{"compound": "NaFeO3", "space_group": "No. 148", "method": "DFT-PBEsol", "V/N [Å^3/atom]": 11}
{"compound": "Ta2NbB4", "space_group": "No. 71", "method": "DFT-PBEsol", "calculated density [g/cm3]": 11.56, "average distance from each atom to its closest neighbor [Å]": 2.060, "unit-cell parameter a [Å]": 3.125, "b [Å]": 3.276, "unit cell dimension c [Å]": 13.98, "mean bond length between the Ta site and its 6 nearest neighbours [Å]": 2.368}
{"compound": "SrCd2F6", "space_group": "No. 12", "method": "DFT-HSE06", "calculated smallest valence-to-conduction band gap at the same k-point [eV]": 6.104}
{"compound": "AuRhO2", "space_group": "R-3m", "system": "+5.4% shear strain between [1-100] and [0001]", "method": "DFT (LDA)", "calculated E_gap [eV]": 0.3}